Computed values

optB88-vdW//r²SCAN+rVV10 predicts that the reaction Si-H* + MoCl5 → Si-MoCl4* + HCl on Si(100)-(2×1), with one H on each dimer atom (1.18 nm² cell) (remark: r2SCAN+rVV10 missed its lab check on barriers) has an Ea from the adsorbed state of 0.84 eV and a TS energy relative to separated reactants of -0.05 eV.

r²SCAN+rVV10 predicts that the reaction O-Hf(MeCp)2(OMe)* + H2S → O-Hf(MeCp)2(SH)* + MeOH (co-reactant's ligand exchange; following O-H* + Hf(MeCp)2Me(OMe) → O-Hf(MeCp)2(OMe)* + CH4; the grafted Hf is bonded to one O of the surface) on α-cristobalite SiO2(101) terminated by 4.9 non-geminal single silanol groups per nm² (1.63 nm² cell) (remark: this method missed its lab check on barriers; a higher saddle may lie on the way) has an activation barrier from the adsorbed state of 1.08 eV, a transition state energy with respect to the isolated reactants of 0.62 eV, a reverse reaction barrier relative to the adsorbed product state of 0.99 eV and an effective energy barrier including the desorption step (largest climb from any state to any later state) of 1.08 eV.